Crystal; Space group; System; Method; Remark; Result
MnPdLaGe2; I-4m2, #119; (110) biaxial strain, ε∥ = +2%, ε⊥ = 0; DFT-PBEsol; -; total magnetic moment per atom 0.8 Bohr magnetons per atom
Al4NP3; Amm2; at 8 GPa; DFT-r2SCAN; -; minimum optical phonon frequency ω_min at the Γ point (imaginary modes negative) 93.52 cm^-1
In2MgCa; Fm-3m, #225; -; SOGGA11; -; formation enthalpy -0.3 eV/atom
LaKSeTe; R3m, #160; -; DFT-r2SCAN; -; "minimum optical phonon frequency ω_min at the Γ point (imaginary modes negative) 87.94 cm^-1; orientation-averaged phonon thermal conductivity at 300 K 2.686 W/mK; 300 K lattice thermal conductivity (LTC) transverse to the c axis 3.390 W/mK; κL,c(300 K) 1.278 W/mK; Tr(κL)/3 at 300 K with zero isotopic mass variance 2.735 W/mK"
VRu2Zn; P4/mmm; at 16 GPa; PET-OMAD-S (machine-learned potential); -; volume per atom 12 Å³/atom
RhIrSrB2; I-4m2, #119; -; DFT-PBEsol; -; formation enthalpy -0.5 eV/atom
GaPdO2; P6_3/mmc, #194; -; DFT-HSE06; -; average DOS within approximately ±0.2 eV of the Fermi level 0.080 states/eV per atom
hcp Ir; P63/mmc; +3.6% biaxial strain in the (11-20) plane, other dimensions held; MEAM (force field); -; "total energy per atom referenced to zero strain 90.70 meV/atom; direction-averaged in-plane stress σip (positive for tension) 25.85 GPa"
Hf2MnRh; P4/mmm; -0.8% uniaxial strain along [110]; DFT-PBEsol; -; minimum optical phonon frequency ω_min at the Γ point (imaginary modes negative) 82.78 cm^-1
ordered Na1.5Li0.5BF5; C2/m, #12; -; DFT-r2SCAN; -; formation enthalpy -3.1 eV/atom
Hf2ScB6; P6/mmm, #191; -; DFT-PBEsol; without LO-TO splitting; ω_max(Γ) 834 cm^-1
PtAl2BaSi; I4mm, #107; in the unit cell of BaMg2PtSi; DFT-r2SCAN; -; resistivity ρ at 300 K 35 micro-ohm cm